DFT results

Within mBJ, KBe$_2$BO$_3$F$_2$ (R32) (+0.8% uniaxial strain along [11-20]) is found to have a conduction-band effective mass of 0.68 m0.

Within DFT (PBEsol), NaNbS2 (P63/mmc) (+3% biaxial strain in the (10-10) plane) is found to have a conduction-band effective mass of 0.54 m0.

Within DFT (PBEsol), MgZn3O4 (P3m1) (remark: doubtful: the differences between the cells may be largely numerical noise or rounding) is found to have a conduction-band effective mass of 0.20 m0.

Within DFT (PBE), Na$_2$TaNbO$_6$ (P4/mmm) (remark: doubtful) is found to have a conduction-band effective mass of 0.41 m0.

In$_2$Ga$_3$AlN$_6$ (P3m1) was studied in DFT (PBE), where its conduction-band effective mass equals 0.10 m0.

Sb$_2$AsPO$_{10}$ (C2) (-0.75% uniaxial strain along [001]) was studied in revPBE+D3(BJ), where its conduction-band effective mass equals 0.56 m0.

ordered PbSe$_{0.125}$Te$_{0.875}$ (C2/m) (+1.6% uniaxial strain along [010]) was studied in DFT (PBE), where its conduction-band effective mass equals 0.14 m0.

Within DFT (PBEsol), MgZnO2 (R-3m) (+1.2% uniaxial strain along [0001]) is found to have a conduction-band effective mass of 0.25 m0.

Within DFT (PBE), a 2D slab of vanadium pentoxide (+1.2% uniaxial strain along a shortest lattice vector) is found to have a conduction-band effective mass of 2.22 m0.

Within rev-vdW-DF2, Ge2SbScTe5 (P3m1) (+2% uniaxial strain along [1-100], other dimensions held) (remark: doubtful) is found to have a conduction-band effective mass of 0.17 m0.

Within DFT (PBE), grattarolaite (Fe$_3$PO$_7$) (R3m) (+2.4% biaxial strain in the (0001) plane, other dimensions held) (remark: not the ground state; doubtful) is found to have a conduction-band effective mass of 2.97 m0.

bismuth arsenate (I-4) was studied in DFT (PBEsol), where its conduction-band effective mass equals 1.32 m0.

CrBr2 (P-1) was studied in PBE+D3(BJ) (remark: doubtful: the k-points may have missed a band edge, or a crossing of bands), where its conduction-band effective mass equals 1.51 m0.

sodium hexafluorogallate (Fm-3m) (on the lattice of Na3InF6) was studied in r2SCAN meta-GGA, where its conduction-band effective mass equals 0.57 m0.

cubic perovskite strontium stannate was studied in AM05, where its conduction-band effective mass equals 0.20 m0.

Within revPBE, K$_5$PS$_4$Cl$_2$ (Amm2) is found to have a conduction-band effective mass of 0.59 m0.

Within DFT (PBEsol), Sc$_3$NO$_3$ (R-3m) is found to have a conduction-band effective mass of 0.62 m0.

Within DFT (PBE), Rb5PI2 (P4/mmm) is found to have a conduction-band effective mass of 0.29 m0.

Within DFT (PBE), ilmenite NaBiO3 (R-3) is found to have a conduction-band effective mass of 0.36 m0.

TlLiNiF4 (I4mm) was studied in DFT (PBEsol) (remark: doubtful), where its conduction-band effective mass equals 1.49 m0.

BiPTa$_2$O$_4$Te$_4$ (Cm) was studied in LAK, where its conduction-band effective mass equals 0.36 m0.

Within DFT-LDA, Ca$_3$Mn$_2$O$_7$ (Cmcm) (-3.6% biaxial strain in the (001) plane, other dimensions held) (remark: doubtful: the gap is so narrow that the bands may be inverted) is found to have a conduction-band effective mass of 0.58 m0.

cubic titanium dioxide (Fm-3m) was studied in BLYP, where its conduction-band effective mass equals 0.80 m0. Experiment gives TiO2 (anatase, I41/amd) an electron mass of 1 m_e (single crystal).

Within DFT (PBE), CdMgSTe (R3m) is found to have a conduction-band effective mass of 0.14 m0.

Within GLLB-SC, RbLiTa2O6 (R32) is found to have a conduction-band effective mass of 0.60 m0.

CdZnSSe (P3m1) was studied in DFT (PBE), where its conduction-band effective mass equals 0.10 m0.

Sc$_2$AlGaN$_4$ (P3m1) (-2.4% uniaxial strain along [1-100]) was studied in DFT (PBEsol), where its conduction-band effective mass equals 0.29 m0.

Ti$_2$N$_2$O (Cmc2$_1$) (-2% biaxial strain in the (100) plane) was studied in rSCAN, where its conduction-band effective mass equals 0.98 m0.

Within DFT (PBE), ordered Ga$_{0.5}$Al$_{0.5}$N (Pmn2$_1$) is found to have a conduction-band effective mass of 0.25 m0.

Within rev-vdW-DF2, Pb$_4$SSe$_2$Te (Pmm2) (-4.5% biaxial strain in the (001) plane) (remark: doubtful) is found to have a conduction-band effective mass of 0.57 m0.

Within DFT (PBEsol), Al$_2$B$_2$N$_3$P (Pmm2) is found to have a conduction-band effective mass of 0.43 m0.

Within PBE+D3(BJ), W4Se7Te (P3m1) (+2% biaxial strain in the (0001) plane) is found to have a conduction-band effective mass of 0.47 m0.